Calculated properties

model 2 of the a-SiO₂/a-InGaZnO₄ interface with a nearby oxygen vacancy, a-InGaZnO₄ side, 6.6 Å from interface 1, local coordination 3 Ga + 1 In by TASK (remark: one site in one model; a metastable level in HSE06; the glass itself may hold the carrier; a nearby site is lower; a lower state of another sort isn't counted; a lower structure may be missing; the same calculation in HSE06 missed its lab check) -> transition level above valence band of amorphous InGaZnO4 (+2/+1) 1.84 eV
substitutional nitrogen (N_O) with additional fluorine near the a-Al₂O₃/a-InGaZnO₄ heterointerface, 0.2 Å into the a-InGaZnO₄ from interface 1 by r²SCAN (remark: one site in one model; a metastable level in HSE06; the glass itself may hold the carrier; the same calculation in HSE06 missed its lab check) -> transition level above valence band of amorphous InGaZnO4 (0/-1) 1.48 eV